Formula & Symmetry & Case & Functional & Volume per atom [Å³ per atom] \\
\hline
monoclinic MnPt2Co3 & C2/m & +0.75% uniaxial strain along [010] & DFT (PBEsol) & 12.4 \\